Computed values

Compound & Space group & System & Functional & Result & experimental value \\
\hline
SiO2 & C2/c & - & MACE-MPA-0 (machine-learned potential) & ΔH_f -2.98 eV per atom & SiO2 (amorphous, vitreous): formation enthalpy = -903.49 kJ/mol (298 K) \\
titanium indium nitride Ti₃InN₄ & Pm-3m, no. 221 & at the lattice parameters of Hf₃InN₄ & MACE-MPA-0 (machine-learned potential) & polycrystalline longitudinal sound velocity 6.455 km/s; S-wave velocity of the polycrystalline material 3.693 km/s; θ_D from elastic constants 534.3 K & - \\